Simulation summary

RuAl (Pm$\bar{3}$m, #221), substitutional Zr on the Ru site at the [001](110) unstable stacking fault
functional: DFT (r2SCAN)
remark: this method probably overstates the magnetism
magnetic moment of Zr (on the site nearest the fault plane): 0.01 μB
magnetic moment of Zr (far from the fault): 0.00 μB